Calculated properties

[r2SCAN+rVV10, without spin-orbit coupling, averaged at 300 K, over all directions] CuAlTeSe (Cc): avg. m_h* = 0.56 m_e
[r2SCAN+rVV10, without spin-orbit coupling, averaged at 300 K, over all directions] SrCaTbBiO6 (P-1): avg. m_h* = 3.24 m_e
[r2SCAN+rVV10, without spin-orbit coupling, averaged at 300 K, over all directions] Tl2PbMo2O8 (R-3m): avg. m_h* = 1.79 m_e
[r2SCAN+rVV10, averaged at 300 K] ScO2 (C2/m): avg. m_h* = 2.53 m_e
[r2SCAN+rVV10, averaged at 300 K] Rb2SnO2S (Cmcm): avg. m_h* = 2.47 m_e
[r2SCAN+rVV10, without spin-orbit coupling, averaged at 300 K, over all directions] InGaAsP (R3m): avg. m_h* = 0.36 m_e
[a calculation of effective masses (r2SCAN on HSE06's structure, without spin-orbit coupling)] AgZnGaTe3 (C2221): avg. m_h* = 0.54 m_e, effective hole mass m_h* along the direction of smallest mass = 0.50 m_e, hole effective mass in the heaviest direction = 0.61 m_e, hole density-of-states effective mass = 0.80 m_e, splitting between the top two valence bands at the VBM = 0.04 eV, minimum splitting between the top two valence bands near the VBM = 0.02 eV
[r2SCAN+rVV10, without spin-orbit coupling, averaged at 300 K, over all directions] Bi3InTa4O16 (P2): avg. m_h* = 2.84 m_e
[r2SCAN, averaged at 300 K, over all directions] MgIn2GeN4 (Pmn21): avg. m_h* = 1.86 m_e
[r2SCAN+rVV10, averaged at 300 K] ScAlCO (R-3m): avg. m_h* = 0.57 m_e
[r2SCAN+rVV10, without spin-orbit coupling, averaged at 300 K, over all directions] Mg4VO5 (C2/m): avg. m_h* = 7.75 m_e
[r2SCAN+rVV10, averaged at 300 K] cadmium metaarsenate (P-31m): avg. m_h* = 1.68 m_e
[r2SCAN+rVV10, without spin-orbit coupling, averaged at 300 K, over all directions] Nd4O4S3 (Amm2): avg. m_h* = 1.24 m_e
[r2SCAN+rVV10, without spin-orbit coupling, averaged at 300 K, over all directions] RaInAlSe4 (P4/nbm): avg. m_h* = 1.06 m_e
[r2SCAN+rVV10, without spin-orbit coupling, averaged at 300 K, over all directions] Sr2Cu2CoO2Se2 (I4/mmm): avg. m_h* = 1.89 m_e
[r2SCAN, averaged at 300 K, over all directions] palladium(II) selenate (C2/c): avg. m_h* = 5.19 m_e
[r2SCAN+rVV10, without spin-orbit coupling, averaged at 300 K, over all directions] CuAlTeS (Cc): avg. m_h* = 0.57 m_e
[r2SCAN+rVV10, without spin-orbit coupling, averaged at 300 K, over all directions] BiScTeO6 (P-31c): avg. m_h* = 0.66 m_e
[r2SCAN, averaged at 300 K, over all directions] TlIn3Se4 (I422): avg. m_h* = 0.49 m_e
[r2SCAN+rVV10, averaged at 300 K] α-lithium metaaluminate (R-3m): avg. m_h* = 1.87 m_e
[r2SCAN, averaged at 300 K, over all directions] AgInSiS4 (I-4): avg. m_h* = 1.34 m_e
[r2SCAN+rVV10, averaged at 300 K] Be2Sn2As3P (C2): avg. m_h* = 0.34 m_e
[r2SCAN+rVV10, without spin-orbit coupling, averaged at 300 K, over all directions] HoFeO3 (Pnma): avg. m_h* = 2.22 m_e
[r2SCAN+rVV10, without spin-orbit coupling, averaged at 300 K, over all directions] Ba2ZnSi2O7 (C2/c): avg. m_h* = 3.43 m_e